Calculations on copper dibromide [No. 12] (-0.8% isotropic strain within the (001) plane) with PBE+D3(BJ) yield an electronic density of states near the Fermi level (within about 0.2 eV) of 0.653 states/eV per atom, an avg. Fermi velocity v_F of 3.592 10⁵ m/s, an energy relative to the unstrained structure of 0.580 meV atom⁻¹ and a mean in-plane stress σ_∥ (positive = tensile) of -0.459 GPa.
Calculations on gamma-CuTi-type ZrAg (-1.5% biaxial (100) strain at constant perpendicular cell length) with r²SCAN+rVV10 yield an electronic density of states near the Fermi level (within about 0.2 eV) of 0.526 states/eV per atom and an avg. Fermi velocity v_F of 5.139 10⁵ m/s.
With WC, we obtain for TiTaN2 [No. 123] an electronic density of states near the Fermi level (within about 0.2 eV) of 0.445 states/eV per atom.
Calculations on CsAgF3 [I4/mcm] with WC yield an electronic density of states near the Fermi level (within about 0.2 eV) of 0.222 states/eV per atom.
Calculations on Zr2RuNb2N5 [R3m] with WC (remark: doubtful) yield an electronic density of states near the Fermi level (within about 0.2 eV) of 0.279 states/eV per atom.
Calculations on Pd6Ge2Si [No. 189] (+1.2% isotropic strain within the (0001) plane) with DFT (PBEsol) yield an electronic density of states near the Fermi level (within about 0.2 eV) of 0.257 states/eV per atom.
With DFT (PBE), we obtain for CoCu3Sn4 [No. 156] (lattice fixed to that of CoCu3In4) an electronic density of states near the Fermi level (within about 0.2 eV) of 0.645 states/eV per atom, a spin polarization near the Fermi level of -33.72 % and a maximum site-projected spin moment of 1.169 μ_B.
With DFT (r2SCAN), we obtain for YAg4In [No. 216] (remark: doubtful) an electronic density of states near the Fermi level (within about 0.2 eV) of 0.056 states/eV per atom.
Calculations on BaCaRuO4 [I4mm] with DFT (PBE) yield an electronic density of states near the Fermi level (within about 0.2 eV) of 0.520 states/eV per atom.
With DFT (PBEsol), we obtain for TaRe2Mo2P5 [No. 38] an electronic density of states near the Fermi level (within about 0.2 eV) of 0.513 states/eV per atom.
Calculations on Li2Be2CTe [No. 99] (under an applied pressure of 20 GPa) with DFT (PBE) yield an electronic density of states near the Fermi level (within about 0.2 eV) of 0.177 states/eV per atom.
Calculations on CoCuSn2 [No. 58] with WC yield an electronic density of states near the Fermi level (within about 0.2 eV) of 0.587 states/eV per atom.